Calculated properties

When gaseous RhCp(CO)(OH2) (name: aqua(carbonyl)(cyclopentadienyl)rhodium) is calculated with binary-encounter-Bethe (BEB) theory on Hartree-Fock orbitals with an ωB97M-V threshold (remark: not checked against measurements; Hartree-Fock's electronic state may differ from DFT's), the total electron-impact ionization cross section at 50 eV is 20.2 Å², the total electron-impact ionization cross section at 70 eV is 21.7 Å², the total electron-impact ionization cross section at 100 eV is 21.5 Å², the total electron-impact ionization cross section at 200 eV is 17.5 Å², the total electron-impact ionization cross section at 500 eV is 10.6 Å² and the total electron-impact ionization cross section at 1000 eV is 6.49 Å². When the removal of one surface atom as SO(g) on monolayer MoS2 with 2.9 O per nm² adsorbed (1.40 nm^2 surface supercell) is calculated with rev-vdW-DF2//r2SCAN+rVV10 (remark: not checked against measurements; an upper bound; this coverage is unstable against its neighbours, or a lower structure was missed), the removal energy (at the easiest site found, with any ligands taken from the surface) is 3.56 eV. When aqueous-phase scission of the tungsten–oxygen bond in WO2(OH)-OWO2OH (a molecular model for WO3) by the OH⁻ ion (4 additional explicit water molecules, 1 M etchant, hydrolysis) is calculated with PBE0-D3(BJ)/SMD//B3LYP-D4 (remark: this method missed its lab check; the change with temperature is unreliable; the metal has fewer neighbors than in many solids, so may react far more easily than its film; the metal may hold too few waters; ωB97M-V's barriers on metals are below measured ones; forms with a further bridge, which can be much lower, were left out), the log10 of the Eyring rate per bond in s⁻¹ (80 °C, 1 mol/L of etchant) is 7.7. We ran DFT-PBEsol on supported Pt_2 cluster on bare β-phase Mo2N(001) (remark: the same calculation in r2SCAN+rVV10 missed its lab check; reactions weren't searched for, so a lower one may exist) and found that its energy of a form that breaks surface bonds, relative to the lowest intact form is -1.29 eV. When a surface Al atom (bonded to F and 4 O; 2.0 Å below the surface's top heavy atom) of amorphous Al2O3 surface at a coverage of 7.2 F atoms per nm² is calculated with r2SCAN ΔSCF on r2SCAN+rVV10 geometries (remark: its lab check passed, but had no case like this; one small patch, and a learned potential made the glass; the surface is metastable, as it has a lower form), the core-level Al 2p3/2 binding-energy shift (relative to the substrate's own line) is 0.92 eV, the initial-state part of the Al 2p3/2 shift (relative to the substrate's own line) is 0.64 eV and the final-state (screening) part of the Al 2p3/2 shift (relative to the substrate's own line) is 0.28 eV. We ran ωB97M-V//r2SCAN+rVV10 on the ligand transfer O* + BF3 → O-BF2* + F*, which hands F to a top Hf atom (originally bonded to 6 O) on clean monoclinic HfO2(-111) surface (1.31 nm^2 surface supercell) (remark: not checked against measurements; a higher saddle may lie on the way; the saddle covers only a later part of the step; the saddle covers only part of the step) and found that its reverse barrier is 0.01 eV. When the initial uptake of HfI4 after the inhibitor acetylacetone (enol) (100 Pa; a layer with a one-molecule gap in each cell wherever it stays) on clean Cu(111) vs. amorphous HfO2 with 6.7 OH/nm² (at 10 Pa precursor) is calculated with transition-state theory on r2SCAN+rVV10 (no better than guessing on published processes) (remark: this method missed its lab check on sticking probabilities; first steps on ideal surfaces, not a film's selectivity; one patch of a glass that a learned potential made; the limits are for a further step that takes 1 s or no time; this approach missed its lab check on selectivity; uptake on Cu(111) may be too high; uptake on HfO2 is rough), the lower limit of log10 of the uptake rate on Cu(111) over that on HfO2 (150 °C) is 0.0 and the upper limit of log10 of the uptake rate on Cu(111) over that on HfO2 (150 °C) is 3.4. We ran DFT-r2SCAN on an O atom (bonded to 2 Ga and 1 Zn; 3.00 Å from the defect) at an O vacancy (charge +2; the missing O was bonded to 2 Ga and 2 Zn; nearest metals Ga at 1.8 Å, Zn at 2.3 Å, Zn at 2.6 Å, Ga at 2.6 Å and Zn at 3.0 Å) in amorphous Ga-Zn oxide (Ga:Zn = 2:1) (remark: not checked against measurements; a learned potential made the glass; includes a lasting rearrangement of the glass; without the cell's charged background, about 0.2 eV higher per unit of positive charge; with the core hole its sign may differ) and found that its initial-state O 1s binding-energy shift (relative to its element's mean in the defect-free film) is 0.67 eV and its initial-state O 1s binding-energy shift (relative to the same atom without the defect) is 0.19 eV. When the gas-phase ion-pair formation e⁻ + Zr(CF3)(OMe)3 → Zr(CF3)(OMe)2⁺ (rearranged) + OCH3⁻ + e⁻ is calculated with PBE0-D3(BJ)//ωB97X-D3(BJ) (remark: not checked against measurements), the thermochemical threshold energy at 0 K is 8.63 eV. We ran scalar-relativistic Hartree-Fock on the W + Ir system (two neutral atoms in free space) (most stable electronic state found, E = 0 for the dissociated atoms) (remark: not checked against measurements) and found that its interaction energy (0.45 Å apart) is 7512.1 eV, its interaction energy (0.5 Å apart) is 5284.4 eV, its interaction energy (0.6 Å apart) is 2662.6 eV, its interaction energy (0.7 Å apart) is 1450.2 eV, its interaction energy (0.8 Å apart) is 825.8 eV and its interaction energy (0.9 Å apart) is 483.3 eV. When Si–N bond cleavage in Si(NH2)3-N(CH3)2 (a cluster model of SiCN) by H3PO4 in aqueous solution (plus 3 explicit H2O, etchant conc. 1 M, proceeding associatively) is calculated with PBE0-D3(BJ)/SMD//B3LYP-D4 (remark: this method missed its lab check; probably overstates the barrier, as another protonated group would leave first; ωB97M-V's Si-N barriers are far below those from measured etch rates), the Gibbs energy barrier at 25 °C (largest rise from the reactants or any minimum reached first) is 46.8 kJ/mol and the log10 of the Eyring rate per bond in s⁻¹ (25 °C, 1 mol/L of etchant) is 4.6. When an MFM capacitor at V = 0 (film: Pca21 Hf0.5Zr0.5O2 (111), both electrodes: Ru (0001)) (6 cation planes thick, ordered alloy, hcp Ru strained to fit the film, abrupt single-domain model, polarization counted from cubic fluorite, with 1 O removed for each outermost cation at its top interface, polarized away from the top interface) is calculated with HSE06 band edges on the r2SCAN+rVV10 line-up (remark: this method missed its lab check), the electron barrier (interface that the polarization points away from) is 1.98 eV, the electron barrier (interface that the polarization points toward) is 2.40 eV, the hole barrier (interface that the polarization points away from) is 3.76 eV and the hole barrier (interface that the polarization points toward) is 3.34 eV. We ran a collision-limit estimate on r2SCAN-D4//PBE0-D3(BJ) on the gas-phase reaction BCl3(thf) → BCl3 + THF (thf: tetrahydrofuran) (remark: not checked against measurements; at the collision or kT/h limit) and found that its log10 of an upper bound on the high-pressure rate constant in s⁻¹ (400 °C) is 13.1. We ran ωB97M-V/SMD//B3LYP-D4 on the aqueous cleavage of the In-O bond of In(OH)2(H2O)-OSn(OH)3 (a cluster model of an oxide of In, Ga, Zn or Sn, such as IGZO or ITO) by H2O2 (keeping its O-O bond) (3 extra explicit H2O, [etchant] = 1 M, incoming ligand coordinates to the metal first) (remark: this method missed its lab check; includes the metal's uptake of water; the metal may hold too few waters; forms with a further bridge, which can be much lower, were left out) and found that its Gibbs energy of the reactant complex relative to the separated reactants (25 °C) is -64.7 kJ/mol, its Gibbs energy of the first transition state relative to the separated reactants (In-O forms, 25 °C) is -58.2 kJ/mol, its Gibbs energy of the first intermediate relative to the separated reactants (with the bond whole and a new group other than water on the metal, 25 °C) is -69.6 kJ/mol, its Gibbs energy of the second transition state relative to the separated reactants (2 H transfers, 25 °C) is -56.6 kJ/mol, its Gibbs energy of the second intermediate relative to the separated reactants (with the bond whole and a new group other than water on the metal, 25 °C) is -77.2 kJ/mol and its Gibbs energy of the third transition state relative to the separated reactants (In-O breaks, 25 °C) is -35.6 kJ/mol. We ran DFT (LDA) on wurtzite GaN with Lu on 8.33% of the cation sites ((0001) film at 0% biaxial strain, one quasi-random Ga44Lu4N48 cell) (remark: not checked against measurements) and found that its lattice constant a is 3.195 Å and its lattice constant c is 5.168 Å. We ran HSE06 on r2SCAN+rVV10 geometries on zinc-blende-type GaN alloyed with Ca and Hf at cation fractions of 25% and 25%, respectively (zero external stress, random alloy modelled by one Ga24Ca12Hf12N48 SQS) (remark: not checked against measurements) and found that its highest filled level relative to the wurtzite phase's (aligned at the anions) is -0.04 eV and its lowest empty level relative to the wurtzite phase's (aligned at the anions) is -0.27 eV.